DFT results

Ge1 Sb1 Sc2 in Cmcm was studied in r2SCAN, where its G equals 45 GPa and its modulus of elasticity equals 113 GPa.

Na2 O2 Y1 in P-3m1 was studied in r2SCAN+rVV10, where its G equals 22 GPa and its modulus of elasticity equals 58 GPa.

Within LDA, Ag1 La2 Si3 in P-6m2 is found to have a G of 38 GPa and a modulus of elasticity of 101 GPa.

ordered Mg0.5Cd0.5I2 in I-4 was studied in r2SCAN, where its G equals 4 GPa and its modulus of elasticity equals 11 GPa.

BaCaIn4As2P2 in P-3m1 was studied in r2SCAN+rVV10, where its G equals 35 GPa and its modulus of elasticity equals 86 GPa.

zinc germanium diarsenide in Pmc2_1 was studied in r2SCAN+rVV10, where its G equals 43 GPa and its modulus of elasticity equals 107 GPa.

Pt3 S2 in Cmmm was studied in r2SCAN+rVV10, where its G equals 23 GPa and its modulus of elasticity equals 66 GPa.

Au1 Be2 in P6_3/mmc was studied in r2SCAN, where its G equals 76 GPa and its modulus of elasticity equals 197 GPa.

MoF4 in Fdd2 was studied in r2SCAN+U, where its G equals 12 GPa and its modulus of elasticity equals 31 GPa.

L12-ordered CoNi3 was studied in r2SCAN, where its G equals 92 GPa and its modulus of elasticity equals 241 GPa.

Ge2 Ir1 in Cmce was studied in r2SCAN+rVV10, where its G equals 68 GPa and its modulus of elasticity equals 180 GPa.

Within LDA, Al2 Pd1 in Fm-3m is found to have a G of 39 GPa and a modulus of elasticity of 107 GPa.

Ag3 Li1 P4 Si2 in C2 was studied in r2SCAN, where its G equals 39 GPa and its modulus of elasticity equals 100 GPa.

Be6 Cu1 in R-3 was studied in r2SCAN, where its G equals 86.4 GPa and its modulus of elasticity equals 214 GPa.

Within r2SCAN, magnesium sulphide in P6_3mc is found to have a G of 21 GPa and a modulus of elasticity of 57 GPa.

Cs2PbTe4 in Pnma was studied in r2SCAN+rVV10, where its G equals 9 GPa and its modulus of elasticity equals 24 GPa.

Cu2 O11 Ta4 in C2/c was studied in r2SCAN, where its G equals 44 GPa and its modulus of elasticity equals 124 GPa.

Hf1 Lu4 O14 Ti3 in Cm was studied in r2SCAN+U, where its G equals 92 GPa and its modulus of elasticity equals 232 GPa.

C2 Mn1 Ni1 O6 in R-3 was studied in r2SCAN+U, where its G equals 59 GPa and its modulus of elasticity equals 154 GPa.

Cu2 Fe1 O4 Rh1 in P2/m was studied in r2SCAN+U, where its G equals 47 GPa and its modulus of elasticity equals 129 GPa.

Be2 Te3 Zn1 in I-4m2 was studied in r2SCAN+rVV10, where its G equals 35 GPa and its modulus of elasticity equals 88 GPa.

C15b Laves phase MgCu4Sn was studied in r2SCAN, where its G equals 64 GPa and its modulus of elasticity equals 162 GPa.

CuTeBrCl4 in C2 was studied in r2SCAN+U+rVV10, where its G equals 11 GPa and its modulus of elasticity equals 28 GPa.

barium platinate in P6_3cm was studied in r2SCAN, where its G equals 39 GPa and its modulus of elasticity equals 100 GPa.